{"formula": "amorphous Ta2O5", "case": "reaction Ta-O + HBr → Ta-Br + H-O of one molecule with one Ta-O bond, at one 1.89 Å bond picked for a low transition state, with the attacked Ta bonded to 5 O, and the leaving O to 2 Ta at an angle of 160° to the bond, in the product", "xc": "r2SCAN+rVV10", "remark": "a learned potential made the glass; the molecule splits at another bond first; the attacked bond doesn't fully break", "Bader charge on the attacked Ta atom [e]": 2.89, "leaving O Bader charge [e]": -1.26, "q_Bader(Br of the molecule) [e]": -0.58, "Bader charge of the transferred hydrogen [e]": 0.65}
{"formula": "non-crystalline Ta3N5", "case": "reaction Ta-N + H2S → Ta-SH + H-N of one molecule with one Ta-N bond, at one 1.94 Å bond picked for a low product, with the attacked Ta bonded to 5 N, and the leaving N to 3 Ta at angles of 100° and 102° to the bond, in the product", "xc": "r2SCAN+rVV10", "remark": "a learned potential made the glass; other bonds change too; the molecule falls apart with no barrier; the attacked bond doesn't fully break", "Bader charge on the attacked Ta atom [e]": 2.61, "leaving N Bader charge [e]": -1.48, "q_Bader(S of the molecule) [e]": -0.57, "Bader charge of the transferred hydrogen [e]": 0.45}